Computed values

| compound | space group | case | functional | remark | result |
|---|---|---|---|---|---|
| In5P3S3 | Pmm2 | - | rSCAN | doubtful: it includes the strain energy of another functional's geometry | ΔHf -0.5 eV atom⁻¹ |
| ScIn₃ | I4/mmm | constrained to the YIn₃ lattice | PBEsol | - | ρab (phonon-limited, 300 K) 21.14 μΩ·cm; c-axis resistivity due to electron-phonon scattering at 300 K 18.96 μΩ·cm; dimensionless electron–phonon coupling λel-ph 0.522; electron mean free path at 300 K 5.733 nm |
| PtNiSi | P3m1 | under uniaxial strain of +3.6% in the [11̄00] direction, other dimensions fixed | r2SCAN | - | DOS within ~0.2 eV of EF 0.389 states/eV per atom; Drude ħω_p (rms average over x, y and z) 5.259 eV; mean ρ0 × λ over crystal directions 11.74 10⁻¹⁶ Ω m²; E(ε) − E(0) 15.45 meV/atom; σ_uniaxial (tensile > 0) 9.803 GPa |
| Mg₃Cu₂In | P4/mmm | constrained to the Mg₃Pd₂In lattice | r2SCAN+SOC | - | DOS within ~0.2 eV of EF 0.292 states/eV per atom |
| K2CaZrS4 | P2/m | - | LDA | - | volume per atom 23 Å3/atom |
| HfPtAg2 | I4/mmm | - | PBEsol | - | ΔHf -0.4 eV atom⁻¹ |
| GeSi₆C | P3m1 | - | v2-sregTM | - | DOS within ~0.2 eV of EF 0.095 states/eV per atom |
| CaNbNO₂ | P4mm | - | PBEsol | - | volume per atom 13 Å3/atom |